{"formula": "rhombohedral ordered LiHgP₀.₅Sb₀.₅", "sg": "No. 160", "xc": "DFT-LDA", "density of states within about 0.2 eV of the Fermi energy [states/eV per atom]": 0.092}
{"formula": "orthorhombic La₂Cu₂Sn", "sg": "No. 65", "xc": "GGA-PBEsol", "density of states within about 0.2 eV of the Fermi energy [states/eV per atom]": 0.800, "Hill-averaged shear modulus GH [GPa]": 24.57, "modulus of elasticity (Hill average) [GPa]": 65.58, "isotropically averaged Drude plasma energy [eV]": 3.560, "ρ0λ averaged over transport directions [10⁻¹⁶ Ω m²]": 15.73, "Hill-averaged Poisson ratio": 0.335}
{"formula": "Cu6ZnGa", "sg": "P-6m2", "xc": "r2SCAN meta-GGA", "density of states within about 0.2 eV of the Fermi energy [states/eV per atom]": 0.276}
{"formula": "monoclinic SrAu₂Sn₂", "sg": "No. 11", "xc": "GGA-PBEsol", "density of states within about 0.2 eV of the Fermi energy [states/eV per atom]": 0.441}